Simulation summary

1. hexagonal Cu1 Pb2 S3 (space group P-6, hexagonal): PET-OMat-S (machine-learned potential) C44 0.66 GPa
2. NiAs-type molybdenum mononitride (space group P63/mmc, hexagonal), +1.5% uniaxial strain along [11-20]: DFT-PBEsol density of electronic states g(E) within roughly 0.2 eV on either side of the Fermi level 0.466 states/eV per atom, average Fermi velocity 6.908 10⁵ m/s, total energy per atom referenced to zero strain 3.125 meV per atom, applied uniaxial stress (σ > 0 for tension) 7.257 GPa
3. cubic Ru1 Sb1 Ta1 (space group F-43m, cubic): DFT-PBEsol calculated direct band gap 1.812 eV
4. monoclinic dilead trioxide (space group P21/c, monoclinic), +3.6% uniaxial strain along [100], other dimensions held: DFT-PBEsol hole effective mass (harmonic mean over directions) 2.713 mₑ, total energy per atom referenced to zero strain 7.630 meV per atom, applied uniaxial stress (σ > 0 for tension) 4.449 GPa
5. trigonal Ag1 Cu1 In1 Sn1 (space group P3m1, trigonal), +2% biaxial strain in the (10-10) plane: DFT-PBEsol density of electronic states g(E) within roughly 0.2 eV on either side of the Fermi level 0.379 states/eV per atom, average Fermi velocity 9.545 10⁵ m/s, total energy per atom referenced to zero strain 4.902 meV per atom, average in-plane stress (tensile positive) 2.100 GPa
6. monoclinic Al5 In1 N6 (space group P2/m, monoclinic): PET-MAD-S 1.6 (machine-learned potential) heat of formation -1.12 eV/atom
7. hexagonal Mo1 Te4 W1 (space group P-6m2, hexagonal): DFT (LDA) electron band mass 0.45 mₑ
8. trigonal C1 Si2 (space group P-3m1, trigonal), +0.75% uniaxial strain along [11-20]: MACE-MPA-0 (machine-learned potential) atomic volume 12.7 Å³ per atom